| Formula | Space group | Case | Functional | Remark | Result |
|---|---|---|---|---|---|
| TiSi | Pnma | Cu on Ti's site | RPBE on r2SCAN geometries | not checked against measurements | solution energy (against bulk Cu and bulk Ti) 2.76 eV |
| reaction 5 Mo(C6H6)2(g) + 3 SiH3CH3(g) → Mo5Si3(s) + 21/2 C6H6(g) + 15/2 H2(g) | - | - | ωB97M(2) with measured sublimation enthalpies and rev-vdW-DF2's formation energy of the solid | the same calculation in ωB97M-V missed its lab check | reaction enthalpy at 298 K -7.70 eV |
| transition state of the gas-phase protolysis SiF(CH3)2(N(CH3)2) + HF → SiF2(CH3)(N(CH3)2) + CH4 | - | singlet reaction channel | ωB97X-D3(BJ) | - | magnitude of the imaginary frequency 883 cm-1; Si-H distance (additional bond between the two reactants) 1.82 Å; Si-H Mayer bond order (additional bond between the two reactants) 0.14; total Hirshfeld charge on the first reactant's atoms 0.10 e |
| additional N atom in a-Ru₃₇Ta₃₇N₂₆ | - | average over simulation cells, zero-point energy not included | RPBE on rescaled r2SCAN geometries | not checked against measurements; a learned potential made the glass | solution energy at the most stable site (per atom, from N2 gas) -0.72 eV |
| β-Si3N4(0001) with 6.0 NH2 and 6.0 NH per nm² | - | band of the Si-N stretch of NH2 bonded to Hf and Si (4 modes per cell) at the reacting site before the step N-H* + N-HfCl3* → (N)2HfCl2* + HCl (earlier: HfCl4 binds at N-H and loses Cl as HCl), 1.5 nm² cell | rev-vdW-DF2 | not checked against measurements | infrared intensity (per cell, field normal to the surface) 160 km/mol |
| pristine Re(0001) | - | ordered monolayer of the carboxylic acid C7H6O2 (R-COOH → RCOO* + ½ H2, R = phenyl), 2-molecule cell, 3.81 molecules/nm² | BEEF-vdW on rev-vdW-DF2 geometries | not checked against measurements; a ring has leant over, and binds through its carbons | reaction energy per molecule (from the uncoated surface and the gas, negative if favourable) -1.16 eV |
| Ga-Zn-O in the amorphous phase (Ga:Zn at. ratio 2:1) | - | nearest metal to an H on metal at an O vacancy holding one H (charge -1; with two electrons trapped on metals) | r2SCAN ΔSCF | not checked against measurements; a learned potential made the glass; without the cell's charged background, about 0.2 eV higher per unit of positive charge; some sites may ionize in a larger cell; some sites include a lasting rearrangement of the glass | core-level Ga 2p binding-energy shift (relative to its element's mean in the defect-free film, mean over 20 sites where that is Ga) -0.21 eV; core-level Ga 2p binding-energy shift (relative to its element's mean in the defect-free film, lowest of 20 sites where that is Ga) -0.83 eV; core-level Ga 2p binding-energy shift (relative to its element's mean in the defect-free film, highest of 20 sites where that is Ga) 0.48 eV; core-level Ga 2p binding-energy shift (relative to its element's mean in the defect-free film, mean over the 11 sites where it's bonded to 3 O and 1 H) -0.18 eV; core-level Ga 2p binding-energy shift (relative to its element's mean in the defect-free film, mean over the 9 sites where it's bonded to 4 O and 1 H) -0.25 eV |
| beta-Ga₂O₃ | - | Fe–S defect pair (Fe_Ga–S_O), charge +2, spin 5/2, on the O site with 3 Ga at a mean 1.91 Å and the Ga site with 6 O at a mean 2.00 Å, about C1 symmetry, nucleus: Ga with 4 O at 1.84 to 1.86 Å, 3.37 Å from the atom with the most spin | PBEsol on HSE06 geometries | - | net spin on the atom (in its Voronoi cell) 0.011 electrons |
| Si(100)-2×1 saturated with one NH₂ and one H per dimer (NH₂ groups aligned on one side of the row) | - | loss peak (mostly the scissor of NH2 bonded to Si) in the infrared difference spectrum (after less before, reacting groups only, field normal to the surface, 20 cm-1 line width) of the step N-H* + MoO2Cl2 → N-MoO2Cl* + HCl, 1.2 nm² surface cell | r2SCAN+rVV10 | not checked against measurements; the product may have lower forms | infrared intensity lost (per cell, as that of one line of the same height) 18 km/mol |
| SiBr₃Cl(ads) → SiBr₃(ads) + Cl(ads) on tetragonal MoSi₂(110) (Mo/Si termination) | - | - | rev-vdW-DF2 | this method missed its lab check; the barrier may be too low, as DFT didn't follow the whole path | activation barrier from the adsorbed reactant 0.41 eV; energy of the transition state relative to the gas-phase reactant -2.07 eV |
| Ga-Zn-O in the amorphous phase (Ga:Zn at. ratio 5:1) | - | O atom (bonded to 3 Ga at 1.91 to 2.09 Å), pristine structure from quench run 8 | DFT (r2SCAN) | such values missed their lab check; a learned potential made the glass | quadrupole coupling C_Q of ¹⁷O 2.56 MHz; field-gradient asymmetry η 0.58 |
| Pca2_1 ZrO₂ (100) slab in vacuum (6 cation layers) | - | polar axis: c, supercell: 1×2 (51 Å²), surfaces: bare, defects per supercell: 1 Sr_Zr + 1 V_O, dopant position: second cation layer | r2SCAN+rVV10 | not checked against measurements; includes a move of the O vacancy to the surface | mean change on doping in the bond vectors of cation layer 1 (counted from the face near the dopants) 0.58 Å; mean change on doping in the bond vectors of cation layer 2 (counted from the face near the dopants) 0.43 Å; mean change on doping in the bond vectors of cation layer 3 (counted from the face near the dopants) 0.18 Å; mean change on doping in the bond vectors of cation layer 4 (counted from the face near the dopants) 0.04 Å; mean change on doping in the bond vectors of cation layer 5 (counted from the face near the dopants) 0.02 Å; mean change on doping in the bond vectors of cation layer 6 (counted from the face near the dopants) 0.02 Å |